| formula | method | remark | result |
|---|---|---|---|
| TaN (10-10) (P-62m) on top of monoclinic CuAl (11-2) | r2SCAN+rVV10 | - | work of separation per unit area 3.37 J m⁻²; minimum interfacial distance 1.88 Å; ΔΦ (film relative to the substrate) 0.160 eV |
| InSe (0001) (P63/mmc) on top of tetragonal AgGaSe2 (110) | r2SCAN+rVV10 | - | work of separation per unit area 0.191 J m⁻²; minimum interfacial distance 3.36 Å; interface dipole Δ -0.00512 eV |
| Cr(110) on LiNbO3(11−20) (lithium niobate structure) | r2SCAN+rVV10 | this method failed a lab check: a work of adhesion's change between two substrates | interface separation energy 1.99 J m⁻²; effective work of adhesion min(W_sep, 2γ_metal) 1.99 J m⁻²; Young contact angle θ_Y 111 deg |
| P63/mmc Sr(0001) on Fm-3m Ar(111) | r2SCAN+rVV10 | this method failed a lab check: work of separation | work of separation per unit area 0.0700 J m⁻² |
| tetragonal Ga2AsP (112) [zincblende (110)] on top of tetragonal Si3Ge (112) [diamond structure (110)] | r2SCAN+rVV10 | - | work of separation per unit area 2.57 J m⁻²; minimum interfacial distance 2.29 Å; interface dipole Δ -0.166 eV |
| I4/mmm Sr4P2O(101) on R-3 ZnGeO3(0001) | r2SCAN+rVV10 | - | work of separation per unit area 1.89 J m⁻²; minimum interfacial distance 2.29 Å; interface dipole Δ -1.52 eV |
| cubic La2O3 (110) on top of orthorhombic InI (001) | r2SCAN+rVV10 | - | work of separation per unit area 0.739 J m⁻²; minimum interfacial distance 2.14 Å; interface dipole Δ -2.12 eV |
| hexagonal Na3Sb (0001) on top of monoclinic MnPS3 (001) | r2SCAN+rVV10 | - | work of separation per unit area 0.298 J m⁻²; minimum interfacial distance 2.90 Å; interface dipole Δ -1.24 eV |
| Cmc21 K2Se3(100) on F-43m InP(110) | r2SCAN+rVV10 | - | work of separation per unit area 0.695 J m⁻²; minimum interfacial distance 2.32 Å; interface dipole Δ -0.0168 eV |
| CaF2-type NiSi2 (111) on top of cubic CaF2 (111) | r2SCAN+rVV10 | this method failed a lab check: work of separation | work of separation per unit area 0.305 J m⁻² |
| face-centered cubic Pt (100) on top of cubic LaMg (100), coincidence cell 2 | r2SCAN+rVV10 | - | work of separation per unit area 4.69 J m⁻²; minimum interfacial distance 2.86 Å; ΔΦ (film relative to the substrate) 3.27 eV |
| cubic CsBr (110) on top of cubic Si (110), coincidence cell 2 | r2SCAN+rVV10 | - | work of separation per unit area 0.378 J m⁻²; minimum interfacial distance 2.38 Å; interface dipole Δ -1.93 eV |